Computed values

ScCo4B4 [P42/nmc, #137] was studied in r2SCAN meta-GGA, where its scandium 3d density of states at the Fermi energy per eV per scandium atom equals 0.34, its cobalt 3d density of states at the Fermi energy per eV per cobalt atom equals 0.46 and its boron 2p density of states at the Fermi energy per eV per boron atom equals 0.13.
Within r2SCAN+rVV10, NbSe2S [P21/m] is found to have a niobium 4d density of states at the Fermi energy per eV per niobium atom of 0.57, a selenium 4p density of states at the Fermi energy per eV per selenium atom of 0.22 and a sulfur 3p density of states at the Fermi energy per eV per sulfur atom of 0.088.
Pd2Ag6Au [P42/mnm, #136] was studied in r2SCAN meta-GGA, where its palladium 4d density of states at the Fermi energy per eV per palladium atom equals 0.31, its silver 4d density of states at the Fermi energy per eV per silver atom equals 0.053 and its gold 5d density of states at the Fermi energy per eV per gold atom equals 0.088.
Within r2SCAN meta-GGA, V3CoN [Cmcm, #63] is found to have a vanadium 3d density of states at the Fermi energy per eV per vanadium atom of 0.82, a cobalt 3d density of states at the Fermi energy per eV per cobalt atom of 0.44 and a nitrogen 2p density of states at the Fermi energy per eV per nitrogen atom of 0.039.
Within r2SCAN meta-GGA, SrAu10In [Pmmm, #47] is found to have a strontium 4d density of states at the Fermi energy per eV per strontium atom of 0.31, a gold 5d density of states at the Fermi energy per eV per gold atom of 0.10, an indium 5s density of states at the Fermi energy per eV per indium atom of 0.14 and an indium 5p density of states at the Fermi energy per eV per indium atom of 0.79.
WCo2Rh [Cmcm, #63] was studied in r2SCAN meta-GGA, where its tungsten 5d density of states at the Fermi energy per eV per tungsten atom equals 0.35, its cobalt 3d density of states at the Fermi energy per eV per cobalt atom equals 0.51 and its rhodium 4d density of states at the Fermi energy per eV per rhodium atom equals 0.34.
Within r2SCAN meta-GGA, HfRh4Zn3 [R-3m] is found to have a hafnium 5d density of states at the Fermi energy per eV per hafnium atom of 0.24, a rhodium 4d density of states at the Fermi energy per eV per rhodium atom of 0.51 and a zinc 3d density of states at the Fermi energy per eV per zinc atom of 0.014.
Within r2SCAN meta-GGA, Ti2Cr3Mn [R-3m, #166] is found to have a titanium 3d density of states at the Fermi energy per eV per titanium atom of 0.27, a chromium 3d density of states at the Fermi energy per eV per chromium atom of 0.47 and a manganese 3d density of states at the Fermi energy per eV per manganese atom of 0.35.
Within r2SCAN meta-GGA, Ag4ZnGa5 [C2/m, #12] is found to have a silver 4d density of states at the Fermi energy per eV per silver atom of 0.054, a zinc 3d density of states at the Fermi energy per eV per zinc atom of 0.010, a gallium 4s density of states at the Fermi energy per eV per gallium atom of 0.085 and a gallium 4p density of states at the Fermi energy per eV per gallium atom of 0.33.
MoCr2MnB4 [Pmm2, #25] was studied in r2SCAN meta-GGA, where its molybdenum 4d density of states at the Fermi energy per eV per molybdenum atom equals 0.67, its chromium 3d density of states at the Fermi energy per eV per chromium atom equals 1.15, its manganese 3d density of states at the Fermi energy per eV per manganese atom equals 0.55 and its boron 2p density of states at the Fermi energy per eV per boron atom equals 0.072.
Within r2SCAN meta-GGA, GdAu3Al7 [R-3c, #167] is found to have a gadolinium 5d density of states at the Fermi energy per eV per gadolinium atom of 0.29, a gadolinium 4f density of states at the Fermi energy per eV per gadolinium atom of 0.029, a gold 5d density of states at the Fermi energy per eV per gold atom of 0.036 and an aluminum 3p density of states at the Fermi energy per eV per aluminum atom of 0.15.
Within r2SCAN meta-GGA, ScMgRu [Cmcm, #63] is found to have a scandium 3d density of states at the Fermi energy per eV per scandium atom of 0.39 and a ruthenium 4d density of states at the Fermi energy per eV per ruthenium atom of 0.36.